DFT results

At the ωB97M-V//ωB97X-D3(BJ) level, gaseous OsBr (name: osmium monobromide) shows a change in cation energy upon geometry optimization from the neutral structure of -0.01 eV and an energy change of the anion on relaxation from the neutral geometry of -0.24 eV.